Simulation summary

r2SCAN gives a (110)-oriented surface of Ru-Ir-Cu compound RuIrCu (space group P4/nmm) (7.6 Å film) a surface energy of 2.8 J/m².
PBEsol predicts that a (110)-oriented surface of Ca-La-Ni compound Ca2LaNi (space group P4mm) (5.0 Å film) has a surface energy of 0.6 J/m².
BEEF-vdW gives the (11-20) surface of ScZrSnC (space group P-6m2) (8.3 Å film) (remark: doubtful: it includes the strain energy of another functional's geometry) a surface energy of 1.8 J/m².
r2SCAN predicts that a (110)-oriented surface of Ta-Nb-Ru-Cu compound Ta2NbRu2Cu (space group P4mm) (8.5 Å film) has a surface energy of 2.2 J/m².
r2SCAN predicts that a (010)-oriented surface of Sc3In2Se6 (scandium indium selenide) (space group C2/m) (17.3 Å film) has a surface energy of 0.7 J/m².
HSE03 predicts that a (010)-oriented surface of Nb-Mo compound Nb11Mo (space group Cmmm) (13.8 Å film) (remark: doubtful: it includes the strain energy of another functional's geometry) has a surface energy of 2.3 J/m².
HSE06 predicts that a (110)-oriented surface of Pt-Ni compound PtNi4 (space group I4/m) (4.0 Å film) (remark: doubtful: it includes the strain energy of another functional's geometry) has a surface energy of 1.8 J/m².
optPBE-vdW predicts that a (11-20)-oriented surface of HgGa4Sb4Te (space group R3m) (8.7 Å film) (remark: doubtful: it includes the strain energy of another functional's geometry) has a surface energy of 0.4 J/m².
HISS gives a (100)-oriented surface of Mg2ZnN2 (magnesium zinc nitride) (space group I4/mmm) (4.7 Å film) (remark: doubtful: it includes the strain energy of another functional's geometry) a surface energy of 2.0 J/m².
r2SCAN+rVV10+SOC gives a (11-20)-oriented surface of In2Ga3PSb4 (space group R3m) (6.5 Å film) (remark: doubtful: it includes the strain energy of another functional's geometry) a surface energy of 0.6 J/m².
PBEsol gives the (100) surface of CaNiPN (space group P4/nmm) (5.4 Å film) a surface energy of 1.4 J/m².
optB88-vdW predicts that the (110) surface of Ag2ZnSiS4 (space group Pmn21) (10.0 Å film) (remark: doubtful: it includes the strain energy of another functional's geometry) has a surface energy of 0.4 J/m².
PBEsol predicts that a (010)-oriented surface of Sc2Se3 (scandium sesquiselenide) (space group P2_1/m) (13.3 Å film) has a surface energy of 0.8 J/m².
HISS predicts that a (010)-oriented surface of Sc-Au-Ga compound Sc6Au5Ga (space group Cmmm) (7.1 Å film) (remark: doubtful: it includes the strain energy of another functional's geometry) has a surface energy of 1.3 J/m².
r2SCAN predicts that a (100)-oriented surface of VTaC2 (vanadium tantalum carbide) (space group C2/m) (12.9 Å film) has a surface energy of 1.5 J/m².
r2SCAN predicts that a (001)-oriented surface of Ta-Pt compound TaPt8 (space group I4/mmm) (5.9 Å film) has a surface energy of 2.4 J/m².
PBEsol predicts that a (001)-oriented surface of Au-Zn-Al compound Au8ZnAl2 (space group P-1) (6.6 Å film) has a surface energy of 1.0 J/m².
PET-MAD-S 1.6 (machine-learned potential) predicts that a (100)-oriented surface of Ba-Mg-Ag-Zn compound BaMg2AgZn (space group I4mm) (6.8 Å film) has a surface energy of 0.7 J/m².
PET-OMat-S (machine-learned potential) predicts that a (11-20)-oriented surface of K4HgP2 (potassium mercury phosphide) (space group R-3m) (14.0 Å film) has a surface energy of 0.3 J/m².
MACE-MPA-0 (machine-learned potential) predicts that a (11-20)-oriented surface of BaSrPd2P2 (barium strontium palladium phosphide) (space group P-3m1) (4.1 Å film) (remark: doubtful) has a surface energy of 0.8 J/m².
HSEsol gives a (110)-oriented surface of Fe-Pt-Ni compound Fe4Pt3Ni (space group P4/mmm) (5.6 Å film) (remark: doubtful: it includes the strain energy of another functional's geometry) a surface energy of 2.4 J/m².
SevenNet-l3i5 (machine-learned potential) gives the (100) surface of ZrCoPt2 (space group I4/mmm) (3.9 Å film) a surface energy of 1.8 J/m².
PBEsol predicts that the (010) surface of Hf3TaNb2C6 (space group C2/m) (14.4 Å film) has a surface energy of 3.6 J/m².
PBEsol gives a (100)-oriented surface of CsAc2F7 (cesium actinium fluoride) (space group Cmmm) (3.9 Å film) a surface energy of 0.4 J/m².
vdW-DF2 predicts that a (10-10)-oriented surface of TiIrP (titanium iridium phosphide) (space group P-62m) (21.5 Å film) (remark: doubtful: it includes the strain energy of another functional's geometry) has a surface energy of 1.6 J/m².
r2SCAN+rVV10 gives a (110)-oriented surface of NiTaO4 (nickel tantalum oxide) (space group I4_1md) (7.0 Å film) (remark: doubtful: it includes the strain energy of another functional's geometry) a surface energy of 1.3 J/m².
HSE06 gives a (0001)-oriented surface of Pt-Pd-Bi compound PtPd3Bi8 (space group R-3) (11.7 Å film) (remark: doubtful: it includes the strain energy of another functional's geometry) a surface energy of 0.7 J/m².
PBEsol predicts that a (100)-oriented surface of Ba2TaS2Se2 (space group I4/mmm) (7.2 Å film) has a surface energy of 0.6 J/m².
PBEsol predicts that a (10-10)-oriented surface of Sr-Zn-Bi compound Sr6ZnBi2 (space group P-62m) (22.9 Å film) has a surface energy of 0.5 J/m².
PBEsol gives the (11-20) surface of IrCo2NiGa4 (space group R-3m) (4.1 Å film) a surface energy of 1.6 J/m².
SevenNet-l3i5 (machine-learned potential) gives a (110)-oriented surface of Hf-Mn-Pd compound Hf3Mn2Pd (space group P4/mmm) (6.7 Å film) a surface energy of 1.5 J/m².
GAM gives the (110) surface of HfTiSe4 (space group Imma) (12.9 Å film) (remark: doubtful: it includes the strain energy of another functional's geometry) a surface energy of 0.2 J/m².